AgSbS (Pnma, #62) by r2SCAN => density ρ 5.33 g/cc, ΔE vs. competing phases 39 meV per atom, cohesive energy (E_coh) 2.91 eV atom⁻¹
Pb3GeO5 (P21, #4) by DD-r2SCANH with spin-orbit coupling => energy by which the lowest direct gap exceeds the band gap with the DD-r2SCANH functional 0.05 eV
PtIr2 (P-3m1, #164) by RPA on RPBE's orbitals, for r2SCAN+rVV10's lowest face => surface energy γ (RPA) 2.24 J m-2
Ta2OsAl3 (P63/mmc) by r2SCAN => rms Fermi velocity 3.59 10⁵ m/s, plasma energy along the a direction 3.44 eV, plasma frequency ωp along b 3.44 eV, plasma frequency for light polarized along c 3.58 eV
Pd2B (Pnnm) by r2SCAN => B0 185 GPa
V3CAs (Cmcm, #63), Va(C)^0 by r2SCAN => ΔM_tot per vacancy 0.16 Bohr magnetons
InLa2Te (P4/mmm, #123) by r2SCAN => shear modulus 24 GPa, modulus of elasticity 62 GPa
kesterite Cu2CdSnSe4 (I-4) by r2SCAN+rVV10 => shear modulus 21 GPa, modulus of elasticity 58 GPa
Ga3Ir2La (P6/mmm, #191) by r2SCAN => B0 141 GPa
PdNiGe (Pnma, #62) by r2SCAN => B0 178 GPa
(012)-oriented RhTiSi surface (Pnma, #62) by r2SCAN => surface energy σ 2.32 J m-2
Bi2SeS2 (R-3m, #166) by HSE06+D3 => total magnetic moment per atom 0.00 Bohr magnetons per atom
Sc2Sr2O5 (Pbam, #55) by r2SCAN => formation enthalpy -3.45 eV atom⁻¹
Nb8Ti8AlSb7O48 (P1, #1) by r2SCANh => total magnetic moment per atom 0.00 Bohr magnetons per atom
SnCd7Ag16Si8S32 (Cm, #8) by r2SCANh => formation enthalpy -0.59 eV atom⁻¹
Ge2SiSe6 (Ibam) by r2SCAN+rVV10 => formation enthalpy -0.32 eV atom⁻¹
Ti24Ge8C17 (P-6m2, #187), spin polarization neglected by r2SCAN => density ρ 5.38 g/cc, cohesive energy (E_coh) 6.46 eV atom⁻¹, density of states at the Fermi level 0.309 per eV per atom
(111)-oriented Zr8N5 surface (C2/m, #12) by r2SCAN => work function φ 3.17 eV
Al5Cu5Pr2 (Pmmm, #47) by r2SCAN => rms Fermi velocity 4.31 10⁵ m/s, plasma energy along the a direction 4.22 eV, plasma frequency ωp along b 3.64 eV, plasma frequency for light polarized along c 3.46 eV
(114)-oriented VEu2O4 surface (I4/mmm, #139) by r2SCAN => surface energy σ 1.30 J m-2
NaCaAlF6 (P321), (11-20) surface by r2SCAN => surface energy σ 0.68 J m-2
ZnMg2Sc (I4/mmm, #139) by r2SCAN => total magnetic moment per atom 0.00 Bohr magnetons per atom
Ti2S3 (C2/m, #12) by r2SCAN+rVV10 => shear modulus 63 GPa, modulus of elasticity 154 GPa
CdSb2 (I4122), (110) surface by r2SCAN+rVV10 => surface energy σ 0.47 J m-2